DFT results

crystal & space group & system & theory & distance between the Sr-F neighbours that the load stretches most (at 17.5% shear strain) [Å] & distance between the Sr-F neighbours that the load stretches most (at 21% shear strain) [Å] \\
\hline
SrF2 & Fm-3m & fluorite-type structure, in shear on (111) along [11-2], other stresses relaxed & r²SCAN & 2.627 & 2.659 \\